With GGA-PBEsol, we obtain for Ga2AgCuW4 in Pm a formation energy per atom of 0.15 eV atom⁻¹.

With r2SCAN+D3(BJ), we obtain for C8H9ClN2O3 in P-1 a formation energy per atom of -0.40 eV atom⁻¹.

With PET-OMAD-S (machine-learned potential), we obtain for Hg2Au2Ba3Sb4 in P-3m1 a formation energy per atom of -0.69 eV atom⁻¹.

Calculations on AlIn3P2As2 in P3m1 with MS0 yield a formation energy per atom of -0.33 eV atom⁻¹.

With SOGGA11, we obtain for CuGa4MnSe8 in R3m (remark: doubtful: it includes the strain energy of another functional's geometry) a formation energy per atom of -0.37 eV atom⁻¹.

Calculations on Nb3S2Te4 in P3m1 with HSE06 hybrid DFT (remark: doubtful: it includes the strain energy of another functional's geometry) yield a formation energy per atom of -0.69 eV atom⁻¹.

Calculations on K2AlF6 in P-3m1 with DFT-LDA (remark: doubtful: it includes the strain energy of another functional's geometry) yield a formation energy per atom of -3.04 eV atom⁻¹.

With GGA-PBEsol, we obtain for IrIn2 in Fm-3m a formation energy per atom of -0.16 eV atom⁻¹.

Calculations on ZnAgAs in P63mc with RPA@r2SCAN (remark: doubtful: it includes the strain energy of another functional's geometry) yield a formation energy per atom of -0.01 eV atom⁻¹.

With MS0, we obtain for La2GeBr2 in P-3m1 (remark: doubtful: it includes the strain energy of another functional's geometry) a formation energy per atom of -1.67 eV atom⁻¹.

Calculations on Al3InAs2Sb2 in P3m1 with revTPSS (remark: doubtful: it includes the strain energy of another functional's geometry) yield a formation energy per atom of -0.17 eV atom⁻¹.

Calculations on Cu5PtNi2 in I4/mmm with GGA-PBEsol yield a formation energy per atom of -0.03 eV atom⁻¹.

With rev-vdW-DF2, we obtain for Sn7Ir2Ca in I4/mmm (remark: doubtful: it includes the strain energy of another functional's geometry) a formation energy per atom of -0.12 eV atom⁻¹.

Calculations on CuNi2Sb in P4/mmm with GGA-PBEsol yield a formation energy per atom of -0.09 eV atom⁻¹.

Calculations on Fe6Al2PN in C2/m with PET-OMat-S (machine-learned potential) yield a formation energy per atom of -0.14 eV atom⁻¹.

With BEEF-vdW, we obtain for In2Mg2Se3Te2 in P-3m1 a formation energy per atom of -0.75 eV atom⁻¹.

With GGA-PBEsol, we obtain for PtCo2NiGe4 in Pm a formation energy per atom of -0.38 eV atom⁻¹.

With MS2, we obtain for YSeCl in Pmmn (remark: doubtful: it includes the strain energy of another functional's geometry) a formation energy per atom of -2.24 eV atom⁻¹.

With HSE06 hybrid DFT, we obtain for Hg3Be3SeTe5 in P3m1 a formation energy per atom of -0.32 eV atom⁻¹.

Calculations on Sn3IrCe in I4mm with DFT-LDA (remark: doubtful: it includes the strain energy of another functional's geometry) yield a formation energy per atom of -0.44 eV atom⁻¹.

With vdW-DF-cx, we obtain for HgAg4As2 in R-3m (remark: doubtful: it includes the strain energy of another functional's geometry) a formation energy per atom of 0.09 eV atom⁻¹.

With GGA-PBEsol, we obtain for Ni3LiC in Pm-3m a formation energy per atom of -0.08 eV atom⁻¹.

With HSE06 hybrid DFT, we obtain for Co8Hf3Sc in R3m (remark: doubtful: it includes the strain energy of another functional's geometry) a formation energy per atom of 0.23 eV atom⁻¹.

Calculations on Sc4RhCo3 in P4/mmm with DFT-LDA (remark: doubtful: it includes the strain energy of another functional's geometry) yield a formation energy per atom of -0.57 eV atom⁻¹.

With GGA-PBEsol, we obtain for Ni3Hf2Si4 in P-3m1 a formation energy per atom of -0.47 eV atom⁻¹.

Calculations on InLaBi2O6 in R3 with GGA-PBEsol yield a formation energy per atom of -1.90 eV atom⁻¹.

Calculations on Zn2SeTe in R3m (R3m order with 38% unlike pairs) with PET-OMat-S (machine-learned potential) yield a formation energy per atom of -0.57 eV atom⁻¹.

Calculations on InGa2AlP4 in P-42m with PET-MAD-S 1.6 (machine-learned potential) yield a formation energy per atom of -0.52 eV atom⁻¹.

With DFT-LDA, we obtain for Ca2Ni2Cu in Immm a formation energy per atom of -0.12 eV atom⁻¹.

With MS0, we obtain for SnPb2SiSb4 in I-4 a formation energy per atom of 0.19 eV atom⁻¹.

Calculations on W3Ta2 in I4/mmm with r2SCAN meta-GGA yield a formation energy per atom of -0.11 eV atom⁻¹.

With GGA-PBEsol, we obtain for K2SiAs2 in Ibam a formation energy per atom of -0.45 eV atom⁻¹.